Computed values

[HSE06] interstitial O near the interface of HfO2 on GaN(0001), 0.3 Å into the GaN from interface 1, the Ga face, (0001), of GaN against HfO2, bonded to 1 Ga + 1 N at charge 0, bonded to 1 Ga + 2 Hf at charge -2 (remark: one site in one model; the defect moves or rebonds away from this site; its depth differs with its charge; this method missed its lab check): isotropic 17O hyperfine splitting constant of the atom bearing the most spin density, in the -1 charge state = -41.4 MHz